DFT results

* WNb$_3$S$_7$Se in P3m1, neutral S-site vacancy (V$_\text{S}$) (site 6 of 7), 36-atom host supercell: GFN1-xTB (tight binding) electronic DOS in a window of about ±0.4 eV centered on the Fermi energy 0.796 states/eV per atom
* TaSnSe4 in C2/m: r2SCAN+rVV10 electronic DOS in a window of about ±0.4 eV centered on the Fermi energy 0.285 states/eV per atom
* Ta$_2$NbSi$_6$ in C222, neutral Nb-site vacancy (V$_\text{Nb}$), 36-atom host supercell: PBEsol electronic DOS in a window of about ±0.4 eV centered on the Fermi energy 0.304 states/eV per atom
* MgY2Ge2 in P4/mbm: PBE electronic DOS in a window of about ±0.4 eV centered on the Fermi energy 0.315 states/eV per atom
* B2 MoW: PBEsol electronic DOS in a window of about ±0.4 eV centered on the Fermi energy 0.534 states/eV per atom, Drude ħω_p (rms average over x, y and z) 7.687 eV, direction-averaged resistivity scaling figure of merit (ρ$_{0λ}$) 6.946 10⁻¹⁶ Ω m², mixing energy relative to Mo and W in the Im-3m structure -10.19 meV/atom
* In$_2$Ga$_2$As$_3$Sb in R3m, neutral In-site vacancy (V$_\text{In}$) (site 2 of 2), 32-atom host supercell: PBE electronic DOS in a window of about ±0.4 eV centered on the Fermi energy 0.280 states/eV per atom
* SrAg2AlSb in I4mm: r2SCAN electronic DOS in a window of about ±0.4 eV centered on the Fermi energy 0.269 states/eV per atom
* Zn$_4$ZrSb$_2$As$_2$ in P4/mmm, Hf dopant on a Zr site (Hf$_\text{Zr}$), 1 in every 4 substituted: r2SCAN+rVV10 electronic DOS in a window of about ±0.4 eV centered on the Fermi energy 0.256 states/eV per atom
* WMo$_3$C$_4$ in Pmm2, neutral Mo-site vacancy (V$_\text{Mo}$) (site 2 of 2), 32-atom host supercell: PBE electronic DOS in a window of about ±0.4 eV centered on the Fermi energy 0.326 states/eV per atom
* cubic Laves phase YAl$_2$, Si dopant on an Al site (Si$_\text{Al}$), 1 in every 16 substituted: PBEsol electronic DOS in a window of about ±0.4 eV centered on the Fermi energy 0.484 states/eV per atom
* KLaTa2O6 in Cmmm, F substituting for O (site 1 of 3), 1 in 18: PBEsol electronic DOS in a window of about ±0.4 eV centered on the Fermi energy 0.295 states/eV per atom
* Si2CGe in P3m1, neutral Ge-on-C antisite (site 2 of 2), 32-atom cell: LDA electronic DOS in a window of about ±0.4 eV centered on the Fermi energy 0.149 states/eV per atom
* PdSeS in Pca2$_1$: PBE (remark: doubtful) electronic DOS in a window of about ±0.4 eV centered on the Fermi energy 0.169 states/eV per atom
* Hf$_3$ZrNb$_4$N$_8$ in P-6m2: PBE electronic DOS in a window of about ±0.4 eV centered on the Fermi energy 0.364 states/eV per atom
* NiZnAl4 in I422: PBE electronic DOS in a window of about ±0.4 eV centered on the Fermi energy 0.343 states/eV per atom
* Pd5InP in P4/mmm: MS2 electronic DOS in a window of about ±0.4 eV centered on the Fermi energy 0.195 states/eV per atom
* Ga3AsSb2 in P3m1: revPBE (remark: doubtful) electronic DOS in a window of about ±0.4 eV centered on the Fermi energy 0.043 states/eV per atom
* Zr$_6$GaTe$_2$ in P-62m: PBE (remark: doubtful) electronic DOS in a window of about ±0.4 eV centered on the Fermi energy 0.708 states/eV per atom
* PtCu$_4$Al$_2$ in R3m: revTPSS (remark: doubtful: the cell isn't fully relaxed) electronic DOS in a window of about ±0.4 eV centered on the Fermi energy 0.340 states/eV per atom
* Pt$_3$Au$_2$Ag in Amm2: WC electronic DOS in a window of about ±0.4 eV centered on the Fermi energy 0.548 states/eV per atom
* SnGe$_{15}$ in Cm, B dopant on a Ge site (B$_\text{Ge}$) (site 9 of 15), 1 in every 30 substituted: r2SCAN electronic DOS in a window of about ±0.4 eV centered on the Fermi energy 0.089 states/eV per atom
* HfZrC$_2$ in R-3m, neutral C-site vacancy (V$_\text{C}$), 28-atom host supercell: revPBE electronic DOS in a window of about ±0.4 eV centered on the Fermi energy 0.187 states/eV per atom
* full-Heusler Co$_2$FeAl, neutral Co-on-Al antisite (Co$_\text{Al}$), 32-atom host supercell: PBEsol electronic DOS in a window of about ±0.4 eV centered on the Fermi energy 0.544 states/eV per atom, total spin magnetic moment of the cell 42.19 μ_B, largest atomic spin magnetic moment 2.671 μ_B
* spinel LiTi2O4 in Fd-3m, B substituting for O, 12.5% B: PBEsol electronic DOS in a window of about ±0.4 eV centered on the Fermi energy 0.329 states/eV per atom
* HfZrMo4 in F-43m: PBE electronic DOS in a window of about ±0.4 eV centered on the Fermi energy 0.601 states/eV per atom
* SrHfZn$_4$Sb$_4$ in P2/m: PBEsol electronic DOS in a window of about ±0.4 eV centered on the Fermi energy 0.374 states/eV per atom
* ZrScHg$_6$ in P-6m2: PBEsol electronic DOS in a window of about ±0.4 eV centered on the Fermi energy 0.522 states/eV per atom
* Hf$_2$ZrTiTe$_8$ in P2/m: PBE+D3(BJ) (remark: doubtful: the average over energy may be far from the value at the Fermi level itself, and can even change the other way) electronic DOS in a window of about ±0.4 eV centered on the Fermi energy 0.348 states/eV per atom
* TaWMoRu in F-43m: optB88-vdW electronic DOS in a window of about ±0.4 eV centered on the Fermi energy 0.757 states/eV per atom
* GeSi$_2$C$_2$Sn in P3m1: LDA (remark: doubtful) electronic DOS in a window of about ±0.4 eV centered on the Fermi energy 0.118 states/eV per atom
* TaWS$_4$ in P-6m2, with +1% equibiaxial strain applied parallel to (0001): TPSS (remark: doubtful: the average over energy may be far from the value at the Fermi level itself, and can even change the other way) electronic DOS in a window of about ±0.4 eV centered on the Fermi energy 0.329 states/eV per atom
* CoNiCu$_2$ in P4mm, Au dopant on a Cu site (Au$_\text{Cu}$) (next to 8 Cu and 4 Ni), (001)-oriented, in-plane biaxial strain of -3.6%, 1 of 18 sites doped: LDA electronic DOS in a window of about ±0.4 eV centered on the Fermi energy 0.832 states/eV per atom, DOS spin polarization near E$_F$ -44.67 %, total spin magnetic moment of the cell 17.25 μ_B, largest atomic spin magnetic moment 1.494 μ_B